Within r2SCAN, the 28 In atoms in amorphous In-Ga-Zn oxide (In:Ga:Zn = 2:2:1) (defect-free, quenched sample 4) (remark: not checked against measurements; a learned potential made the glass) is found to have a standard deviation of the initial-state In 1s core-level shift across atoms of 0.25 eV, a lowest In 1s core-electron binding energy (CEBE) shift from the site average in the initial-state picture of -0.66 eV and a largest positive deviation of the initial-state In 1s core-electron binding energy (CEBE) from its mean over the atoms of 0.49 eV.
Within r2SCAN, the 24 In atoms in melt-quenched amorphous InGaZnO4 (quench rate 270 K/ps) (quenched, defect-free, sample ID 2) (remark: not checked against measurements; a learned potential made the glass) is found to have a standard deviation of the initial-state In 1s core-level shift across atoms of 0.25 eV, a lowest In 1s core-electron binding energy (CEBE) shift from the site average in the initial-state picture of -0.56 eV and a largest positive deviation of the initial-state In 1s core-electron binding energy (CEBE) from its mean over the atoms of 0.56 eV.
The 32 In atoms in amorphous In-Ga-Zn-O (In:Ga:Zn = 4:2:3) (quenched, defect-free, sample ID 4) was studied in r2SCAN (remark: not checked against measurements; a learned potential made the glass), where its standard deviation of the initial-state In 1s core-level shift across atoms equals 0.28 eV, its lowest In 1s core-electron binding energy (CEBE) shift from the site average in the initial-state picture equals -0.56 eV and its largest positive deviation of the initial-state In 1s core-electron binding energy (CEBE) from its mean over the atoms equals 0.67 eV.
The 24 In atoms in amorphous In-Ga-Zn-O (In:Ga:Zn = 2:3:1) (quenched, defect-free, sample ID 1) was studied in r2SCAN (remark: not checked against measurements; a learned potential made the glass), where its standard deviation of the initial-state In 1s core-level shift across atoms equals 0.27 eV, its lowest In 1s core-electron binding energy (CEBE) shift from the site average in the initial-state picture equals -0.51 eV and its largest positive deviation of the initial-state In 1s core-electron binding energy (CEBE) from its mean over the atoms equals 0.51 eV.
Within r2SCAN, the 12 In atoms in amorphous In-Ga-Zn-O (In:Ga:Zn = 1:3:2) (quenched, defect-free, sample ID 3) (remark: not checked against measurements; a learned potential made the glass) is found to have a standard deviation of the initial-state In 1s core-level shift across atoms of 0.23 eV, a lowest In 1s core-electron binding energy (CEBE) shift from the site average in the initial-state picture of -0.52 eV and a largest positive deviation of the initial-state In 1s core-electron binding energy (CEBE) from its mean over the atoms of 0.32 eV.
Within r2SCAN, the 18 In atoms in In-Zn-O in the amorphous phase (In:Zn at. ratio 1:3) (quenched, defect-free, sample ID 2) (remark: not checked against measurements; a learned potential made the glass) is found to have a standard deviation of the initial-state In 1s core-level shift across atoms of 0.22 eV, a lowest In 1s core-electron binding energy (CEBE) shift from the site average in the initial-state picture of -0.43 eV and a largest positive deviation of the initial-state In 1s core-electron binding energy (CEBE) from its mean over the atoms of 0.37 eV.